Calculated properties

Calculations on the (001) surface of CdHfF6 (Fm-3m) (12.6 Å film) with PBEsol yield an ionization energy of 9.58 eV. With HSE12s, we obtain for an ordered Sn0.5Ge0.25Si0.25(10-10) slab (P-3m1) (H-terminated 3.7 Å slab) (remark: doubtful: this k-mesh is coarse for a metal) an electron affinity of 3.71 eV. With sX-LDA, we obtain for a ScCuOS(101) slab (P4/nmm) (13.2 Å thin film) (remark: doubtful: the cells may differ in a second way, such as a distortion that only some of them made, so their differences needn't come from the stated change) an ionization energy of 5.47 eV. With r2SCAN+rVV10, we obtain for a neutral S vacancy (site 1 of 2) in Sb6S2Se4Te3 (P1) (30-atom cell, from the pure elements) (remark: doubtful: it includes the strain energy of another functional's geometry) a formation energy of 1.71 eV. Calculations on Ba6PtS5 (C2/m) with r2SCAN yield a calculated widest gap near the Fermi level of 2.915 eV and a calculated gap between filled and empty levels of 2.915 eV. Calculations on the (10-10) surface of CoPt2Ni (R-3m) (7.7 Å film) with HSE06 (remark: doubtful: it includes the strain energy of another functional's geometry) yield a surface energy of 1.91 J/m². With PBEsol, we obtain for neutral interstitial fluorine in Cs3KAu2P2 (Pm) (32-atom supercell) (remark: doubtful: the moment doesn't fit the electron count, so bands are partly filled on this k-mesh) a calculated widest gap near the Fermi level of 0.765 eV and a calculated gap between filled and empty levels of 0.000 eV. With SOGGA, we obtain for the (11-20) surface of MgYRh4Sb2 (R-3m) (11.1 Å film) a work function of 3.97 eV. With PET-OMat-S (machine-learned potential), we obtain for Rh4NiPt3Ge4 (P-43m) a shear modulus (Hill average) of 62.67 GPa, a Young's modulus (Hill average) of 168.3 GPa, a highest zone-centre vibration of the computed cell of 261.9 cm⁻¹, an energy of mixing from RhPtGe and RhNiGe in the F-43m structure of 6.004 meV/atom, a Poisson's ratio (Hill average) of 0.343 and a longitudinal speed of sound in a polycrystal of 4.739 km/s. With r2SCAN, we obtain for the (010) surface of Zr2IrP (P21/m) (3.8 Å film) a density of states within about 0.2 eV of the Fermi level of 0.748 states/eV per atom. With r2SCAN, we obtain for silicon substituting for aluminum in ZnCrAlS4 (Imma) (substituted fraction x = 1/4) a substitution energy of 2.58 eV. With r2SCAN, we obtain for a neutral Te vacancy (site 3 of 3) in Mo2Re2S5Te3 (Pm) (48-atom cell) a density of states within about 0.4 eV of the Fermi level of 0.362 states/eV per atom. With PBEsol, we obtain for a BaRu2Ge2(010) slab (Fddd) (7.9 Å thin film) a surface energy of 1.61 J/m². Calculations on a Pt2Pd7(11-20) slab (P-31m) (4.8 Å thin film) with EAM (force field) yield a surface energy of 1.88 J/m². Calculations on InGa4As2Sb3 (R3m) with rMS-RPBEl (remark: doubtful: it includes the strain energy of another functional's geometry) yield a formation energy of -0.18 eV per atom. With PET-OMat-S (machine-learned potential), we obtain for ordered Pt2Al2.5In0.5 (Cm) a volume of 17.0 Å³ per atom.